DFT results

According to PBEsol, AgRh3NiPt4 intermetallic [No. 42] has a net magnetic moment μ of 0.28 μ_B/atom.

At the LDA level, the (1 0 1) facet of titanium nickel silicide TiNiSi2 [No. 129] (9.8 Å slab) shows a vacuum work function of 5.02 eV.

According to PBEsol, the lead mercury telluride Pb5HgTe6 [No. 12] (remark: without LO-TO splitting) has an ω_max(Γ) of 110 cm⁻¹.

At the PBEsol level, ordered Hf0.5Zr0.5O [No. 150] shows an aggregate compressional wave velocity VP of 6.250 km/s, an aggregate shear-wave velocity VS of 3.591 km/s and a Debye temperature from elastic wave velocities of 512.7 K.

At the HSE06 level, a (010) film of CaIr2B2 (about 9 Å thick, with Sr for the outermost Ca) shows a theoretical energy gap of 0.00 eV.

At the SevenNet-0 (machine-learned potential) level, Sc6Ru5Ag intermetallic [No. 71] (remark: without LO-TO splitting) shows an ω_max(Γ) of 247 cm⁻¹.

At the HSE06 level, the (0 1 0) facet of bismuth gallium selenide BiGaSe3 [No. 11] (15.6 Å slab) (remark: doubtful: the cells may differ in a second way, such as a distortion that only some of them made, so their differences needn't come from the stated change) shows a theoretical Eg (direct) of 1.589 eV.

According to HSE06, the (10-10) facet of lithium indium diselenide (LiInSe2) [No. 166] (6.7 Å slab) has an E_vac − E_CBM of 4.22 eV.